Simulation summary

PBEsol on HSE06 bands + SOC predicts that AlGaPAs (space group R3m) (uniaxially strained by -2% along [0001]) has a directionally averaged electron mobility at room temperature of 1300 cm²/(V s), a μ_n (∥ stress, 300 K) of 694.8 cm²/(V s), an average electron mobility perpendicular to the stress at room temperature of 1602 cm²/(V s), an isotropically averaged hole mobility (T = 300 K) of 328.4 cm²/(V s), a longitudinal hole mobility μ_h (along the stress, T = 300 K) of 680.1 cm²/(V s) and a mean hole mobility transverse to the applied stress at room temperature of 152.5 cm²/(V s).
DFT-PBEsol predicts that CdPb5Se6 (space group C2/m) (remark: doubtful) has a direction-averaged optical dielectric constant of 20.38 and a mean long-wavelength refractive index of 4.514.
LAK gives Al4InAs3Sb2 (space group Imm2) (remark: doubtful: it includes the strain energy of another functional's geometry) a ΔE_f of -0.4 eV per atom.
vdW-DF-cx predicts that TaIrGe (space group P-6m2) has a ΔE_f of -0.5 eV per atom.
DFT (LDA) predicts that argon (space group Pm-3n) (pressure: 3 GPa) has a lowest optical-branch frequency at the BZ center (negative for an imaginary mode) of 46.05 cm⁻¹.
SevenNet-l3i5 (machine-learned potential) predicts that Cu2MgBa (space group R3m) has an elastic stiffness coefficient c44 of 9.83 GPa, a Poisson's ratio (Voigt–Reuss–Hill average) of 0.328, a longitudinal sound speed in the polycrystalline material of 3.419 km/s, a v_t (polycrystal) of 1.729 km/s and a Debye temperature Θ_D from the average sound velocity of 196.9 K.
HSE03 predicts that In3Sb2 (space group P-3m1) (remark: without LO-TO splitting) has a highest optical phonon frequency at Γ of 131 cm⁻¹.
rev-vdW-DF2 gives TaZrSeTe3 (space group P3m1) ((0001) plane strained biaxially by +1%) a lowest optical-branch frequency at the BZ center (negative for an imaginary mode) of 22.15 cm⁻¹.
rVV10 gives MoTaSe2Te2 (space group P3m1) ((0001) plane strained biaxially by +1.6%) a lowest optical-branch frequency at the BZ center (negative for an imaginary mode) of 18.34 cm⁻¹.
MACE-MPA-0 (machine-learned potential) gives Sn8PtZn3 (space group Pm-3m) (remark: without LO-TO splitting) a highest optical phonon frequency at Γ of 129 cm⁻¹.
PBEsol+U+SOC predicts that InVSbF6 (space group P3) has a magnetic moment of 0.3 μB per atom.
DFT (LDA) gives Mg5SSe4 (space group I4/mmm) (remark: doubtful: it includes the strain energy of another functional's geometry) a ΔE_f of -1.3 eV per atom.